Calculated properties

crystal	theory	distance between the In and F atoms of the reacting bond in the first reactant [Å]	MBO of the reacting In–F bond in reactant 1	q(In) (Hirshfeld, reactant 1) [e]	hydrogen-hydrogen internuclear separation in the reacting bond of the second reactant [Å]	Mayer bond order of the reacting H–H bond in the second reactant
homogeneous gas-phase protolytic reaction between InHF₂ and H₂ producing InH₂F and HF	ωB97X-D3(BJ)	1.94	0.86	0.80	0.76	1.00